DFT results

Calculations on Ba2AgAuP2 (space group P-6m2) (fixed Ba2AgAuAs2 cell) with r²SCAN+SOC yield a density of electronic states g(E) within roughly 0.2 eV on either side of the Fermi level of 0.022 states/eV per atom.
Calculations on Nb2WVC4 (space group P3m1) with r²SCAN-L yield a density of electronic states g(E) within roughly 0.2 eV on either side of the Fermi level of 0.761 states/eV per atom.
Calculations on Ti2AlN MAX phase (shear strain of +1.12% between the [0001] and [11-20] directions) with DFT (PBEsol) yield a density of electronic states g(E) within roughly 0.2 eV on either side of the Fermi level of 0.456 states/eV per atom, a strain energy of 0.681 meV/atom and a τ_shear of 1.520 GPa.
With DFT (PBEsol), we obtain for Ir2Cu (space group I4/mmm) a density of electronic states g(E) within roughly 0.2 eV on either side of the Fermi level of 0.971 states/eV per atom, a mean carrier speed at the Fermi energy of 3.788 10⁵ m/s, an isotropic shear modulus μ (Hill approximation) of 136.3 GPa, a Young's modulus (Voigt–Reuss–Hill average) of 351.2 GPa, an elastic tensor component C11 of 521.8 GPa and an elastic tensor component C12 of 170.6 GPa.
Calculations on LaIrBiO6 (space group P312) with DFT (PBEsol) yield a density of electronic states g(E) within roughly 0.2 eV on either side of the Fermi level of 0.546 states/eV per atom, a spin polarization around the Fermi energy of -39.90 % and a highest spin magnetic moment among all atomic sites of 0.433 μ_B.
With DFT-LDA, we obtain for ordered Sc3Si0.5Ge0.5C (space group Fm-3m) ((001) biaxial strain, ε = -0.8%) a density of electronic states g(E) within roughly 0.2 eV on either side of the Fermi level of 0.469 states/eV per atom.
Calculations on YAlC (space group Cmcm) with DFT (r2SCAN) yield a density of electronic states g(E) within roughly 0.2 eV on either side of the Fermi level of 0.122 states/eV per atom, a direction-averaged Drude plasma frequency of 2.780 eV and a (ρλ)_avg over directions of 42.02 10⁻¹⁶ Ω m².
With r²SCAN+SOC, we obtain for TiTaMnNi (space group F-43m) ((001) biaxial strain, ε∥ = +1%, ε⊥ = 0) a density of electronic states g(E) within roughly 0.2 eV on either side of the Fermi level of 1.092 states/eV per atom, a mean carrier speed at the Fermi energy of 2.695 10⁵ m/s, a strain energy of 3.926 meV/atom and an avg. in-plane stress (+ = tension) of 4.417 GPa.
Calculations on Y2RuSi (space group Amm2) with HISS yield a density of electronic states g(E) within roughly 0.2 eV on either side of the Fermi level of 0.267 states/eV per atom and a mean carrier speed at the Fermi energy of 3.679 10⁵ m/s.
Calculations on ZrIr2Ni (space group P4/mmm) with DFT-LDA yield a density of electronic states g(E) within roughly 0.2 eV on either side of the Fermi level of 0.823 states/eV per atom and a mean carrier speed at the Fermi energy of 3.810 10⁵ m/s.
Calculations on TaV2 Laves phase (space group Fd-3m) with vdW-DF2 yield a density of electronic states g(E) within roughly 0.2 eV on either side of the Fermi level of 1.490 states/eV per atom.
With MS-B86bl, we obtain for SrMg2InGe (space group I4mm) a density of electronic states g(E) within roughly 0.2 eV on either side of the Fermi level of 0.271 states/eV per atom.
With OFR2, we obtain for V2Cu (space group P21/m) a density of electronic states g(E) within roughly 0.2 eV on either side of the Fermi level of 1.053 states/eV per atom.
With HISS, we obtain for TiIr6Rh (space group Fm-3m) (remark: doubtful) a density of electronic states g(E) within roughly 0.2 eV on either side of the Fermi level of 0.693 states/eV per atom.
Calculations on Pd2Cu (space group P63/mmc) with r²SCAN-L yield a density of electronic states g(E) within roughly 0.2 eV on either side of the Fermi level of 1.095 states/eV per atom.
Calculations on CrLi8 (space group I4/mmm) with PBEsol+SOC yield a density of electronic states g(E) within roughly 0.2 eV on either side of the Fermi level of 0.429 states/eV per atom, a highest spin magnetic moment among all atomic sites of 4.017 μ_B and a magnitude of the largest atomic orbital magnetic moment of 0.014 μ_B.